At the r²SCAN+rVV10 level, triclinic Co2MoNbS6 in P1 shows a D_calc of 5.08 g/cm^3, an energy above the lowest-energy combination of other phases of 183 meV atom⁻¹, an E_coh per atom of 4.84 eV/atom and an electronic DOS g(EF) of 0.09 per eV per atom.

At the r²SCAN level, monoclinic BeCd2O3 in P21 shows a D_calc of 6.99 g/cm^3, an energy above the lowest-energy combination of other phases of 51 meV atom⁻¹ and an E_coh per atom of 4.19 eV/atom.

According to r²SCAN+rVV10, orthorhombic IrSbZn2 in Pnma has a D_calc of 10.65 g/cm^3, an energy above the lowest-energy combination of other phases of 134 meV atom⁻¹, an E_coh per atom of 3.62 eV/atom and an electronic DOS g(EF) of 0.33 per eV per atom.

At the r²SCAN level, orthorhombic AlB3C3 in Pnma shows a D_calc of 2.55 g/cm^3 and an E_coh per atom of 6.50 eV/atom.

At the optB86b-vdW level, orthorhombic AuSeTl in Pnma shows a D_calc of 9.88 g/cm^3 and an energy above the lowest-energy combination of other phases of 11 meV atom⁻¹.

According to r²SCAN+rVV10, monoclinic Cu2F2O in C2/c has a D_calc of 5.50 g/cm^3, an energy above the lowest-energy combination of other phases of -7 meV atom⁻¹ and an E_coh per atom of 4.02 eV/atom.

According to r²SCAN, Ga2ZrO5 in C2/m has a D_calc of 5.35 g/cm^3, an energy above the lowest-energy combination of other phases of 129 meV atom⁻¹ and an E_coh per atom of 5.78 eV/atom.

According to r²SCAN+rVV10, tetragonal BiMoO4 in I-4m2 has a D_calc of 6.66 g/cm^3, an energy above the lowest-energy combination of other phases of 213 meV atom⁻¹, an E_coh per atom of 5.00 eV/atom and an electronic DOS g(EF) of 0.16 per eV per atom.

At the r²SCAN+rVV10 level, orthorhombic CoHO2 in Pbcn (treated as non-magnetic) shows a D_calc of 5.68 g/cm^3 and an E_coh per atom of 4.54 eV/atom. As measured, CoHO2 (NaHF2 type, R-3m) has a density of 4.92 g/cm³ (X-ray density, X-ray powder diffraction).

According to r²SCAN+rVV10, monoclinic S5TaY2 in P21/m has a D_calc of 5.26 g/cm^3, an energy above the lowest-energy combination of other phases of 79 meV atom⁻¹, an E_coh per atom of 5.94 eV/atom and an electronic DOS g(EF) of 0.09 per eV per atom.

At the r²SCAN level, Mg3Cd2O5 in P21/m (no spin) shows a D_calc of 5.69 g/cm^3 and an E_coh per atom of 4.35 eV/atom.

At the r²SCAN level, triclinic BaCaGe2O6 in P-1 (treated as non-magnetic) shows a D_calc of 4.56 g/cm^3 and an E_coh per atom of 5.37 eV/atom.